Computed values

When the (110) surface of NaBH4 (space group P42/nmc) (9.0 Å film) is calculated with sX-LDA, the ionization energy is 7.88 eV.